Computed values

Calculations on Ga1 P1 Si1 (No. 44) (non-spin-polarized) with r²SCAN yield a calculated minimum direct band gap of 1.78 eV. With r²SCAN+rVV10, we obtain for Ag2 Mo1 Pt1 Te6 (No. 11) an average volume per atom of 26 A^3/atom. With r²SCAN, we obtain for Mg2NbN3 (P-3m1) a G-modulus of 74 GPa and an elastic modulus (E) of 189 GPa. Calculations on Ag1 F6 Fe1 Rb1 (No. 62) with r²SCAN+U yield an average volume per atom of 15 A^3/atom. Calculations on Ruddlesden-Popper Ca2MnO4 (No. 142) with r²SCAN+U yield an enthalpy of formation of -2.8 eV atom⁻¹. With r²SCAN+rVV10, we obtain for Bi2SiS5 (P21) a density ρ of 4.87 g cm⁻³, an energy above the lowest-energy combination of other phases of 78 meV per atom and a crystal binding energy relative to isolated atoms of 3.65 eV atom⁻¹. With r²SCAN, we obtain for Ca2TaWO6 (P21/c) a magnetic moment per atom of 0.0 Bohr magnetons per atom. Calculations on HfTi4Se10 (P-3m1) with G₀W₀@HSE06 with spin-orbit coupling yield a signed inversion gap at the G0W0 level (negative when bands are inverted) of 0.53 eV, a classification margin from one-shot GW of 0.53 eV and a lasting inversion energy E_inv at the G_0W_0 level of 0.53 eV. Calculations on La1 O6 Sn1 Ta1 (No. 11) with r²SCAN+rVV10 yield a magnetic moment per atom of 0.0 Bohr magnetons per atom. With PBEsol, we obtain for Co2 Fe1 Tc1 (No. 63) a bulk modulus K of 294 GPa. With r²SCAN+U+rVV10, we obtain for alpha-NaFeO2 (No. 166) a G-modulus of 84 GPa and an elastic modulus (E) of 207 GPa. With r²SCAN+DMFT at 600 K with a fixed double counting, we obtain for Au1 Fe1 Pd6 (No. 12) a magnetic-ion contribution to the states at the poorer edge of the DMFT gap (0 if there is no gap or a wide band sets it) of 0.00 % and an average long-lived magnetic moment of the Fe atoms from DMFT of 3.10 Bohr magnetons.